Calculated properties

- unsupported w-ZnO(10-10) film (P6_3mc, 6 cation layers), 2×1 surface cell, unpassivated surfaces, 1 Ga_Zn and 1 N_O co-doping per 34 Å² supercell, dopants in the central layers of the slab: r2SCAN+rVV10 (remark: not checked against measurements; the k-mesh can miss a band edge) ionisation energy (face with the higher vacuum level) 5.92 eV, ionisation energy (face with the lower vacuum level) 5.50 eV, electron affinity (face with the higher vacuum level) 4.98 eV, electron affinity (face with the lower vacuum level) 4.56 eV, calculated band gap (counting any surface states) 0.94 eV
- unsupported (111) nanosheet comprising 6 cationic layers of orthorhombic Pca21-Hf0.5Zr0.5O2, polar axis c, Hf and Zr in alternate planes, with 1 × (OH⁻ added on the positive face and H⁺ added on the negative face), doped with 1 La for Hf and 1 interstitial H per 45 Å² cell, dopants in the outermost cation layer at the polarization's negative face: r2SCAN+rVV10 (remark: not checked against measurements; sensitive to the arrangement of H; the k-mesh can miss a band edge) ionisation energy (polarization's positive face) 6.58 eV, ionisation energy (polarization's negative face) 4.93 eV, electron affinity (polarization's positive face) 2.62 eV, electron affinity (polarization's negative face) 0.98 eV, calculated band gap (counting any surface states) 3.96 eV
- unsupported (111) nanosheet comprising 10 cationic layers of orthorhombic Pca21-HfO2, P along c, 1 F⁻ adsorbed on the P+ surface and 1 F substituting for O on the P− surface per 45 Å²: r2SCAN+rVV10 (remark: not checked against measurements; the k-mesh can miss a band edge) ionisation energy (polarization's positive face) 7.61 eV, ionisation energy (polarization's negative face) 6.62 eV, electron affinity (polarization's positive face) 3.27 eV, electron affinity (polarization's negative face) 2.28 eV, calculated band gap (counting any surface states) 4.34 eV
- slab model of the tetragonal Hf0.5Zr0.5O2 (001) surface (P42/nmc, free-standing, 2 cation layers), indexing cell: 3.6 × 3.6 × 5.2 Å, cation order: alternating Hf/Zr planes, H2O coverage: 2 per 26 Å² cell on each face: one-shot HSE06 on r2SCAN+rVV10 orbitals and geometries (remark: this method missed its lab check; it may have no barrier to the lower form; sensitive to the arrangement of H; only metastable; the k-mesh can miss a band edge) ionisation energy (from the bulk band edge, face with the higher vacuum level) 6.68 eV, ionisation energy (from the bulk band edge, face with the lower vacuum level) 6.18 eV
- free-standing (001) slab of monoclinic (P21/c) ZrO2 with 6 cation layers, (2×1) surface supercell, unpassivated, 2 Nd_Zr + 1 V_O per 54 Å², dopants in the top cation layer: one-shot HSE06 on r2SCAN+rVV10 orbitals and geometries (remark: not checked against measurements; includes a lasting rearrangement of the host; the k-mesh can miss a band edge; 4f levels left out) ionisation energy (face near the dopants) 6.94 eV, ionisation energy (far face) 8.84 eV, electron affinity (face near the dopants) 1.61 eV, electron affinity (far face) 3.52 eV, calculated band gap (counting any surface states) 5.32 eV
- unsupported (111) nanosheet comprising 6 cationic layers of orthorhombic Pca21-ZrO2, Ps ∥ c, OH⁻-covered positive face and H⁺-covered negative face (1 each), 2 Gd on Zr and 1 V_O per 46 Å² cell, dopants in the surface cation layer under the H⁺: one-shot HSE06 on r2SCAN+rVV10 orbitals and geometries (remark: not checked against measurements; includes a lasting rearrangement of the host; sensitive to the arrangement of H; the k-mesh can miss a band edge; 4f levels left out) ionisation energy (polarization's positive face) 7.29 eV, ionisation energy (polarization's negative face) 6.12 eV, electron affinity (polarization's positive face) 2.06 eV, electron affinity (polarization's negative face) 0.89 eV, calculated band gap (counting any surface states) 5.23 eV
- free-standing (-111) slab of monoclinic (P21/c) HfO2 with 6 cation layers, with 2 H2O taken up on each face, doped with 1 Si for Hf per 44 Å² cell, dopants in the outermost cation layer: r2SCAN+rVV10 (remark: not checked against measurements; includes a lasting rearrangement of the host; sensitive to the arrangement of H; the k-mesh can miss a band edge) ionisation energy (face near the dopants) 7.39 eV, ionisation energy (far face) 6.51 eV, electron affinity (face near the dopants) 2.76 eV, electron affinity (far face) 1.89 eV, calculated band gap (counting any surface states) 4.63 eV
- unsupported (001) nanosheet comprising 6 cationic layers of orthorhombic Pca21-ZrO2, polar axis c, 1×2 cell, 2 OH⁻ on the positive face and 2 H⁺ on the negative face, co-doped with 1 Nb for Zr and 1 N for O per 53 Å² cell, dopants in the middle layers: one-shot HSE06 on r2SCAN+rVV10 orbitals and geometries (remark: not checked against measurements; sensitive to the arrangement of H; the k-mesh can miss a band edge) ionisation energy (polarization's positive face) 7.05 eV, ionisation energy (polarization's negative face) 6.15 eV, electron affinity (polarization's positive face) 2.48 eV, electron affinity (polarization's negative face) 1.58 eV, calculated band gap (counting any surface states) 4.57 eV
- a free-standing (111) film of 5 cation layers cut from cubic P-43m ZrO2, at -4.5% biaxial strain, bare, held to its symmetry: one-shot HSE06 on r2SCAN+rVV10 orbitals and geometries (remark: this method missed its lab check; keeps its phase only while its symmetry is held; the k-mesh can miss a band edge) ionisation energy (from the bulk band edge, polarization's positive face) 8.55 eV, ionisation energy (from the bulk band edge, polarization's negative face) 8.19 eV
- unsupported (100) nanosheet comprising 6 cationic layers of orthorhombic Pca21-ZrO2, polar axis [001], bare (1×2) slab, 1 Zn on Zr sites and 1 oxygen vacancy per 51 Å², dopants in the topmost cation layer: r2SCAN+rVV10 (remark: not checked against measurements; the k-mesh can miss a band edge) ionisation energy (face near the dopants) 7.57 eV, ionisation energy (far face) 7.51 eV, electron affinity (face near the dopants) 3.63 eV, electron affinity (far face) 3.56 eV, calculated band gap (counting any surface states) 3.95 eV
- unsupported w-GaN(0001) film (P6_3mc, 7 cation layers), 2×2 cell, 3 OH⁻ on the positive face and 3 H⁺ on the negative face, 1 Y substituting Ga per 35 Å² cell, dopants in the middle layers: r2SCAN+rVV10 (remark: not checked against measurements; sensitive to the arrangement of H; the k-mesh can miss a band edge) ionisation energy (polarization's positive face) 5.15 eV, ionisation energy (polarization's negative face) 4.30 eV, electron affinity (polarization's positive face) 2.93 eV, electron affinity (polarization's negative face) 2.08 eV, calculated band gap (counting any surface states) 2.22 eV
- unsupported w-GaN(0001) film (P6_3mc, 6 cation layers), OH⁻/H⁺ adsorbed on the positive/negative polar surface, 3 of each per 2×2 supercell of area 35 Å²: one-shot HSE06 on r2SCAN+rVV10 orbitals and geometries (remark: this method missed its lab check; sensitive to the arrangement of H; the k-mesh can miss a band edge) ionisation energy (from the bulk band edge, polarization's positive face) 5.68 eV
- substrate-free GeO2 film (tetragonal rutile, P42/mnm) with (110) orientation and 6 layers of cations, 2×1 cell, bare, 2 La on Ge sites and 1 O vacancy per 36 Å² cell, dopants in the middle layers: one-shot HSE06 on r2SCAN+rVV10 orbitals and geometries (remark: not checked against measurements; the k-mesh can miss a band edge) ionisation energy (face with the higher vacuum level) 9.07 eV, ionisation energy (face with the lower vacuum level) 7.31 eV, electron affinity (face with the higher vacuum level) 7.29 eV, electron affinity (face with the lower vacuum level) 5.53 eV, calculated band gap (counting any surface states) 1.78 eV
- unsupported (100) nanosheet comprising 6 cationic layers of orthorhombic Pca21-ZrO2, 1 Ca_Zr (2nd cation layer) + 1 V_O per 1×2 cell, cell area 51 Å², clean slab, polar axis ∥ [001]: one-shot HSE06 on r2SCAN+rVV10 orbitals and geometries (remark: not checked against measurements; the k-mesh can miss a band edge) ionisation energy (face near the dopants) 8.88 eV, ionisation energy (far face) 8.35 eV, electron affinity (face near the dopants) 3.70 eV, electron affinity (far face) 3.17 eV, calculated band gap (counting any surface states) 5.18 eV
- substrate-free TiO2 film (tetragonal rutile, P42/mnm) with (110) orientation and 4 layers of cations, 2×1 cell with per-face substitution 1 × (3 O ⟶ 2 N), 38 Å² cell area: r2SCAN+rVV10 (remark: the same calculation in HSE06 missed its lab check; the k-mesh can miss a band edge) ionisation energy (from the bulk band edge, mean of both faces) 6.56 eV
- unsupported (100) nanosheet comprising 6 cationic layers of orthorhombic Pca21-Hf0.5Zr0.5O2, P along c, Hf/Zr alternating planes, 1×2, bare, 2×Ga_Hf and 1×V_O per 51 Å² cell, dopants in the top cation layer at the undoped film's lower-vacuum-level face: r2SCAN+rVV10 (remark: not checked against measurements; the doped film is only metastable; the k-mesh can miss a band edge) ionisation energy (face with the higher vacuum level before doping) 7.59 eV, ionisation energy (face with the lower vacuum level before doping) 7.64 eV, electron affinity (face with the higher vacuum level before doping) 3.54 eV, electron affinity (face with the lower vacuum level before doping) 3.60 eV, calculated band gap (counting any surface states) 4.04 eV
- unsupported (100) nanosheet comprising 6 cationic layers of orthorhombic Pca21-Hf0.5Zr0.5O2, polar axis c, Hf and Zr in alternate planes, 1×2 cell, bare, doped with 1 Y for Hf and 1 interstitial H per 51 Å² cell, dopants in the middle layers: r2SCAN+rVV10 (remark: not checked against measurements; the doped film is only metastable; the k-mesh can miss a band edge) ionisation energy (face with the higher vacuum level before doping) 7.52 eV, ionisation energy (face with the lower vacuum level before doping) 7.65 eV, electron affinity (face with the higher vacuum level before doping) 3.36 eV, electron affinity (face with the lower vacuum level before doping) 3.49 eV, calculated band gap (counting any surface states) 4.16 eV
- unsupported (100) nanosheet comprising 6 cationic layers of orthorhombic Pca21-HfO2, polar axis c, 1×2 cell, bare, doped with 1 Ta for Hf and 1 N for O per 51 Å² cell, dopants in the middle layers: r2SCAN+rVV10 (remark: not checked against measurements; the doped film is only metastable; the k-mesh can miss a band edge) ionisation energy (face with the higher vacuum level) 7.67 eV, ionisation energy (face with the lower vacuum level) 7.63 eV, electron affinity (face with the higher vacuum level) 3.76 eV, electron affinity (face with the lower vacuum level) 3.72 eV, calculated band gap (counting any surface states) 3.91 eV
- free-standing (001) slab of monoclinic (P21/c) ZrO2 with 6 cation layers, unpassivated slab, 2×1 in-plane supercell, 2 Al in place of Zr and 1 missing O per 54 Å², dopants in the second cation plane: r2SCAN+rVV10 (remark: not checked against measurements; the k-mesh can miss a band edge) ionisation energy (face near the dopants) 8.11 eV, ionisation energy (far face) 7.62 eV, electron affinity (face near the dopants) 4.24 eV, electron affinity (far face) 3.75 eV, calculated band gap (counting any surface states) 3.87 eV
- unsupported (111) nanosheet comprising 6 cationic layers of orthorhombic Pca21-ZrO2, Ps ∥ c, OH⁻-covered positive face and H⁺-covered negative face (1 each), 2 La on Zr and 1 V_O per 46 Å² cell, dopants in the middle layers: one-shot HSE06 on r2SCAN+rVV10 orbitals and geometries (remark: not checked against measurements; the doped film is only metastable; sensitive to the arrangement of H; the k-mesh can miss a band edge) ionisation energy (polarization's positive face) 7.29 eV, ionisation energy (polarization's negative face) 6.55 eV, electron affinity (polarization's positive face) 2.43 eV, electron affinity (polarization's negative face) 1.68 eV, calculated band gap (counting any surface states) 4.86 eV
- c-CeO2(111) (fluorite, Fm-3m, free-standing slab, 5 cation layers), double-sided HF adsorption, 3 per side per 51 Å² cell: r2SCAN+rVV10 (remark: the same calculation in HSE06 missed its lab check; sensitive to the arrangement of H; the k-mesh can miss a band edge) ionisation energy (from the bulk band edge, mean of both faces) 7.95 eV
- free-standing (-111) slab of monoclinic (P21/c) ZrO2 with 6 cation layers, Zr-site Dy doping at mid-thickness, 2 Dy and 1 vacant O site per 44 Å² of film, uncapped: r2SCAN+rVV10 (remark: not checked against measurements; the k-mesh can miss a band edge; 4f levels left out) ionisation energy (face with the higher vacuum level) 6.86 eV, ionisation energy (face with the lower vacuum level) 6.47 eV, electron affinity (face with the higher vacuum level) 3.31 eV, electron affinity (face with the lower vacuum level) 2.92 eV, calculated band gap (counting any surface states) 3.55 eV
- a free-standing (101) film of 6 cation layers cut from tetragonal (P42/nmc) ZrO2, indexed on a 3.6 × 3.6 × 5.2 Å cell, bare, doped with 2 Sc for Zr and 1 O vacancy per 45 Å² cell, dopants in the middle layers: one-shot HSE06 on r2SCAN+rVV10 orbitals and geometries (remark: not checked against measurements; the doped film is only metastable; the k-mesh can miss a band edge) ionisation energy (face with the higher vacuum level) 7.89 eV, ionisation energy (face with the lower vacuum level) 7.53 eV, electron affinity (face with the higher vacuum level) 2.48 eV, electron affinity (face with the lower vacuum level) 2.12 eV, calculated band gap (counting any surface states) 5.41 eV
- freestanding anatase (I41/amd) TiO2 (101) slab with 6 cation layers, 2×1 cell, bare, 2 La on Ti sites and 1 O vacancy per 39 Å² cell, dopants in the middle layers: one-shot HSE06 on r2SCAN+rVV10 orbitals and geometries (remark: not checked against measurements; the k-mesh can miss a band edge) ionisation energy (face with the higher vacuum level) 8.50 eV, ionisation energy (face with the lower vacuum level) 7.86 eV
- a free-standing (-111) film of 6 cation layers cut from monoclinic (P21/c) Hf0.5Zr0.5O2, Hf and Zr in alternate planes, bare, doped with 1 Ce for Hf per 44 Å² cell, dopants in the middle layers: r2SCAN+rVV10 (remark: not checked against measurements; the k-mesh can miss a band edge) ionisation energy (face with the higher vacuum level) 6.82 eV, ionisation energy (face with the lower vacuum level) 6.72 eV, electron affinity (face with the higher vacuum level) 5.01 eV, electron affinity (face with the lower vacuum level) 4.91 eV, calculated band gap (counting any surface states) 1.81 eV
- a free-standing (111) film of 6 cation layers cut from monoclinic (P21/c) HfO2, bare, doped with 1 La for Hf and 1 interstitial H per 49 Å² cell, dopants in the outermost cation layer: one-shot HSE06 on r2SCAN+rVV10 orbitals and geometries (remark: not checked against measurements; the k-mesh can miss a band edge) ionisation energy (face near the dopants) 6.94 eV, ionisation energy (far face) 7.93 eV, electron affinity (face near the dopants) 1.20 eV, electron affinity (far face) 2.18 eV, calculated band gap (counting any surface states) 5.74 eV
- substrate-free TiO2 film (tetragonal rutile, P42/mnm) with (110) orientation and 6 layers of cations, (2×1) surface supercell, unpassivated, 2 Nd_Ti + 1 V_O per 38 Å², dopants in the top cation layer: r2SCAN+rVV10 (remark: not checked against measurements; the k-mesh can miss a band edge; 4f levels left out) ionisation energy (face near the dopants) 7.60 eV, ionisation energy (far face) 7.51 eV, electron affinity (face near the dopants) 5.38 eV, electron affinity (far face) 5.30 eV, calculated band gap (counting any surface states) 2.22 eV
- a free-standing (001) film of 6 cation layers cut from antipolar orthorhombic (Pbca) Hf0.5Zr0.5O2, indexed on a 10.0 × 5.2 × 5.1 Å cell, Hf and Zr in alternate planes, bare, doped with 1 Si for Hf per 53 Å² cell, dopants in the middle layers: r2SCAN+rVV10 (remark: not checked against measurements; the k-mesh can miss a band edge) ionisation energy (face with the higher vacuum level) 7.07 eV, ionisation energy (face with the lower vacuum level) 7.04 eV, electron affinity (face with the higher vacuum level) 3.10 eV, electron affinity (face with the lower vacuum level) 3.07 eV, calculated band gap (counting any surface states) 3.97 eV
- free-standing α-PbO2-type (Pbcn) GeO2(100) slab with 12 cation layers, indexed with a = 4.3 Å, b = 5.3 Å, c = 4.8 Å, no adsorbates: one-shot HSE06 on r2SCAN+rVV10 orbitals and geometries (remark: not checked against measurements; the k-mesh can miss a band edge) ionisation energy (mean of both faces) 9.65 eV, electron affinity (mean of both faces) 6.11 eV, calculated band gap (counting any surface states) 3.54 eV